DFT results

Calculations on SnSi3SSe7 (P1) with PBE yield an alloy formation enthalpy from the C2 parent compounds Sn4SSe7 and Si4SSe7 of -0.859 meV/atom.